DFT results

Task: estimate the r2SCAN result for the (331) surface plane of NiIrP (space group F-43m) (non-spin-polarized).
Answer: E_surf 1.62 J/m^2

Q: What does r2SCAN+U give for copper(II) phosphate (space group P-1)?
A: The magnetic moment per atom is 0.00 μ_B/atom.

Task: estimate the r2SCAN0 result for Ca₃AgHf₃F₂₀ (space group P6₃/m).
Answer: theoretical band-gap energy 4.30 eV

Task: estimate the r2SCAN result for MgMnTe₂ (space group P-4m2).
Answer: formation energy from the elements -0.82 eV/atom

Q: What does r2SCAN+rVV10 give for the (11-2) surface of In5Te (space group Cm)?
A: The E_surf is 0.48 J/m^2.

Q: What does r2SCAN give for LiRu₂Si (space group Fm-3m)?
A: The calculated density is 8.23 g/cm^3, the ΔE vs. competing phases is 81 meV/atom, the E_coh is 5.05 eV/atom and the electronic density of states at the Fermi level N(EF) is 0.89 per eV per atom.

Task: estimate the Boltzmann equation in the hybrid HSE06 result for vanadium sesquioxide (space group C2/c) (remark: without scattering by spins).
Answer: anisotropy factor κ_lat(max)/κ_lat(min) at T = 300 K from the BTE with the HSE06 hybrid functional 1.12, HSE06 lattice thermal conductivity along the least conductive direction at 300 K 20.9 W/m-K and average lattice thermal conductivity at 300 K from the Boltzmann transport equation (HSE06) 22.04 W/m-K

Task: estimate the r2SCAN+rVV10 result for Hg2Zn2Te3Se (space group C2).
Answer: magnetic moment per atom 0.00 μ_B/atom